Simulation summary

K2Au2Se3S (Amm2) / r2SCAN+D3(BJ) (remark: doubtful: it includes the strain energy of another functional's geometry) / formation energy -0.69 eV/atom
rhombohedral BiScO₃ (bismuth scandate) (R3̄, No. 148) / rVV10 / formation energy -2.50 eV/atom
löllingite (iron diarsenide) / SevenNet-0 (machine-learned potential) / formation energy -0.30 eV/atom [measured: formation enthalpy -44 kJ/mol (orthorhombic)]
InGaAl2Sb4 (C2/m) / DFT-PBEsol / formation energy 0.02 eV/atom
Ta2TiGeSi5 (C2) / rVV10 (remark: doubtful: it includes the strain energy of another functional's geometry) / formation energy -0.32 eV/atom
orthorhombic TiIr (Cmcm, No. 63) / r2SCAN+rVV10 / formation energy -0.95 eV/atom
orthorhombic NiZnGa (Imma, No. 74) / DFT (r2SCAN) / formation energy -0.28 eV/atom
YSc2In3S6 (C2/m) / vdW-DF-cx / formation energy -1.65 eV/atom
tetragonal Y₂ZrN₃ (I4/mmm, No. 139) / WC (remark: doubtful: it includes the strain energy of another functional's geometry) / formation energy -1.91 eV/atom
tetragonal LaNiGe (I4₁md, No. 109) / revTPSS (remark: doubtful: it includes the strain energy of another functional's geometry) / formation energy -0.73 eV/atom
tetragonal Li₃Au₄Zn (P4/mmm, No. 123) / DFT (LDA) (remark: doubtful: it includes the strain energy of another functional's geometry) / formation energy -0.48 eV/atom
NbPt4 (I4/m) / MS1 / formation energy -0.58 eV/atom
MnHfBr6 (R-3) / PET-OMat-S (machine-learned potential) / formation energy -1.28 eV/atom
orthorhombic PtAg₂Cu (Cmmm, No. 65) / MS2 / formation energy 0.05 eV/atom
Mn2RhB2 (Cmmm) / hybrid DFT (HSE06) / formation energy -0.33 eV/atom
monoclinic Cu₂HgSnSTe₃ (Cm, No. 8) / r2SCAN+SOC (remark: doubtful: it includes the strain energy of another functional's geometry) / formation energy -0.23 eV/atom